{"compound": "BaAu3Si", "space_group": "R3m", "method": "HSE06", "remark": "doubtful: it includes the strain energy of another functional's geometry", "energy relative to the I4mm structure [meV/atom]": -21.61}